monoclinic BC4CsN4 in #15, Cd substituting for B, 1 out of 4; r2SCAN+D3(BJ) (remark: doubtful: it includes the strain energy of another functional's geometry); substitution energy: 5.26 eV
rhombohedral Sb2Se2Te in #166, Al substituting for Sb, 1 out of 26; MS-B86bl (remark: doubtful: it includes the strain energy of another functional's geometry); substitution energy: -1.09 eV
tetragonal AsBaSc in #129, Pb substituting for As, 1 out of 8; r2SCAN+SOC; substitution energy: 1.90 eV
tetragonal Ni6SbSi in #123, Cu substituting for Si, 1 out of 4; PBEsol; substitution energy: 1.88 eV